{"formula": "rhombohedral Co2VSi3", "sg": "R3m", "xc": "mBEEF", "remark": "doubtful: it includes the strain energy of another functional's geometry", "formation energy [eV/atom]": -0.40}
{"formula": "monoclinic CaSrRb2AsP", "sg": "Pm", "case": "m/n superlattice, m = 2, n = 2", "xc": "DFT-r2SCAN", "density [g/cm³]": 3.082, "mean distance to the nearest neighbour [Å]": 3.131, "lattice constant a [Å]": 7.886, "lattice constant b [Å]": 5.257, "lattice constant c [Å]": 10.51, "β of the conventional cell [°]": 90.11}
{"formula": "rhombohedral TiZrMg2O6", "sg": "R3", "case": "m/n superlattice, m = 1, n = 1", "xc": "RPA@r²SCAN", "formation energy [eV/atom]": -3.27}
{"formula": "tetragonal BiTa2Zr4Sb", "sg": "P4/mmm", "case": "m/n superlattice, m = 1, n = 1", "xc": "DFT-r2SCAN", "formation energy [eV/atom]": -0.28}
{"formula": "monoclinic TaCdZnN3", "sg": "Cm", "case": "m/n superlattice, m = 2, n = 2", "xc": "PET-OMAD-S (machine-learned potential)", "volume [Å³/atom]": 13.8}
{"formula": "monoclinic ScRbSeS", "sg": "Pm", "case": "m/n superlattice, m = 3, n = 3", "xc": "DFT-HSE06", "volume [Å³/atom]": 26.0}
{"formula": "orthorhombic MoVGe4", "sg": "Cmme", "case": "m/n superlattice, m = 2, n = 2", "xc": "r²SCAN+SOC", "calculated band gap [eV]": 0.00}
{"formula": "monoclinic ordered ZnGa0.5Al0.5", "sg": "C2/m", "xc": "DFT-r2SCAN", "lattice constant a [Å]": 9.307, "lattice constant b [Å]": 2.807, "lattice constant c [Å]": 4.808, "density [g/cm³]": 6.101, "mean distance to the nearest neighbour [Å]": 2.766, "β of the conventional cell [°]": 99.73}
{"formula": "tetragonal LuCa2GeN", "sg": "P4/mmm", "xc": "DFT-r2SCAN", "calculated band gap [eV]": 0.00}
{"formula": "tetragonal AlCu2Ti", "sg": "P4/mmm", "xc": "MACE-MPA-0 (machine-learned potential)", "remark": "doubtful: it relaxed to a cell whose proportions differ from the given one's by over 8%", "formation energy [eV/atom]": -0.21}
{"formula": "GaSe", "case": "2D slab", "xc": "r²SCAN+D4", "calculated smallest direct gap [eV]": 2.465}
{"formula": "La2PdPtGa2N2", "sg": "P-4m2", "case": "1 + 1 superlattice", "xc": "PET-OMat-S (machine-learned potential)", "volume [Å³/atom]": 17.9}
{"formula": "orthorhombic Pb3FeMn2", "sg": "Cmmm", "xc": "DFT-HSE06", "net magnetic moment [μB/atom]": 1.66}
{"formula": "Zr2InAl", "sg": "Cmmm", "xc": "MACE-MPA-0 (machine-learned potential)", "bulk modulus [GPa]": 99}
{"formula": "monoclinic Ag2Sb2TeSe", "sg": "P21/c", "case": "m/n superlattice, m = 2, n = 2", "xc": "MS-PBEl", "remark": "doubtful: it includes the strain energy of another functional's geometry", "formation energy [eV/atom]": -0.05}
{"formula": "tetragonal Sn4Ag2ZrHf", "sg": "P4mm", "xc": "PET-OMat-S (machine-learned potential)", "volume [Å³/atom]": 21.8}